Calculated properties

With r2SCAN+rVV10, we obtain for CO adsorbed on the bare W$_2$N(001) surface (tetragonal, β-Mo$_2$N structure) (coverage 0.68 per nm², intact) (remark: the surface is metastable, as it has a lower form) a min. d(C–W), adsorbate C to surface W of 2.01 Å and a maximum adsorption-induced C–O bond length change of 0.029 Å.